Within r2SCAN + Boltzmann transport, Mg (space group Im3̄m) (remark: the phonons aren't converged; the lattice has imaginary phonons at 295 K in one or more functionals) is found to have a λ_mfp at 295 K, from ρλ/ρe-ph of 14.9 nm and a λe (current-weighted, T = 295 K) of 16.3 nm.